Computed values

Within GGA-PBE, BaHfO2F2 [R3m] (at 1.5 GPa) is found to have a lattice parameter a of 3.866 Å, a c of 20.43 Å, a volumetric mass density of 7.265 g/cm3, a nearest-neighbor distance averaged over all atoms of 2.206 Å, a minimum distance from F to its nearest neighbors of 2.229 Å and a longest F bond length in the first coordination shell of 2.906 Å.
Within GGA-PBEsol, Ge3Si3N8 [Pm] (-2.25% uniaxial strain along [010]) is found to have a lattice parameter a of 7.853 Å, a cell parameter along the b axis of 2.925 Å, a c of 7.875 Å, a volumetric mass density of 4.378 g/cm3, a nearest-neighbor distance averaged over all atoms of 1.755 Å and a minimum distance from Si to its nearest neighbors of 1.723 Å.